{"formula": "Ru", "sg": "Fm-3m, cubic", "case": "decohesion between adjacent (110) planes, fracture between adjacent planes of atoms initially 1.34 Å apart", "xc": "PBEsol on rescaled r2SCAN geometries", "remark": "not checked against measurements", "relaxed work of separation (both faces together, in the 1×1 cell) [J/m²]": 6.54, "rigid work of separation (both faces together, unrelaxed) [J/m²]": 7.04, "peak traction (in rigid separation, estimated at r2SCAN's peak opening) [GPa]": 41.3}
{"formula": "Be", "sg": "P63/mmc, hexagonal", "case": "decohesion between adjacent (01-12) planes, bulk interplanar distance at the cut d = 0.44 Å, reconstructed, in-plane cell lengths 2.26 and 10.60 Å", "xc": "PBEsol on rescaled r2SCAN geometries", "remark": "not checked against measurements", "relaxed work of separation (both faces together, for the lowest structure found in r2SCAN) [J/m²]": 4.65}
{"formula": "Mo", "sg": "Im-3m", "case": "cleavage through a sheet of interstitial H in the (100) plane, 10.07 H per nm² or 1 per primitive cell of the plane, neutral cell, cut between atomic planes 1.58 Å apart", "xc": "PBEsol on rescaled r2SCAN geometries", "remark": "not checked against measurements; may be of another magnetic state; may depend on the slab's thickness", "relaxed work of separation (both faces together) [J/m²]": 5.28}
{"formula": "Fe", "sg": "Im-3m, cubic", "case": "decohesion between adjacent (100) planes, fracture between adjacent planes of atoms initially 1.39 Å apart", "xc": "RPBE on rescaled PBEsol geometries", "remark": "not checked against measurements", "relaxed work of separation (both faces together, in the 1×1 cell) [J/m²]": 4.39, "rigid work of separation (both faces together, unrelaxed) [J/m²]": 4.42, "peak traction (in rigid separation, estimated at PBEsol's peak opening) [GPa]": 30.3}
{"formula": "SiC", "sg": "P63mc", "case": "cleavage on the (01-12) plane, 4H polytype, a cut that shares one atomic plane's atoms between the two sides, with C outermost on both sides", "xc": "HSE06 on r2SCAN geometries", "remark": "not checked against measurements; may depend on the slab's thickness", "relaxed work of separation (both faces together, in the 1×1 cell) [J/m²]": 6.93}
{"formula": "Ni2Al3", "sg": "P-3m1", "case": "cleavage on the (0001) plane, D513 structure, cut between atomic planes 1.44 Å apart, with Al outermost on both sides", "xc": "r2SCAN meta-GGA", "remark": "not checked against measurements", "relaxed work of separation (both faces together, in the 1×1 cell) [J/m²]": 3.71, "rigid work of separation (both faces together, unrelaxed) [J/m²]": 3.81, "peak traction (in rigid separation) [GPa]": 24.9, "opening at the peak traction [Å]": 0.6, "rigid work of separation per broken bond [eV]": 0.66}
{"formula": "TaN", "sg": "Fm-3m, cubic", "case": "decohesion between adjacent (100) planes, both surfaces Ta–N terminated, initial interplanar distance 2.20 Å at the cleavage plane", "xc": "PBEsol on rescaled r2SCAN geometries", "remark": "not checked against measurements; may be of another magnetic state; in r2SCAN the structure is unstable, or nearly so, even before it's strained; may depend on the slab's thickness", "relaxed work of separation (both faces together, in the 1×1 cell) [J/m²]": 2.67}
{"formula": "Co", "sg": "P63/mmc, hexagonal", "case": "decohesion at a (0001) layer of vanadium atoms substituting for cobalt, Γ_V = 4.78 nm⁻² (1 per 4 primitive 2D cells), cell charge q = 0, cleaved between atomic planes spaced by 1.98 Å", "xc": "RPBE on rescaled PBEsol geometries", "remark": "not checked against measurements", "relaxed work of separation (both faces together) [J/m²]": 3.92}